## Zn$_{2}$SbTi$_{3}$O$_{8}$ in R-3m, #166
r²SCAN results
cell volume per atom: 11.5 A^3/atom

## Sr2RhPt3Si4 in P-4m2
AM05 results
ΔE$_{f}$: -0.94 eV per atom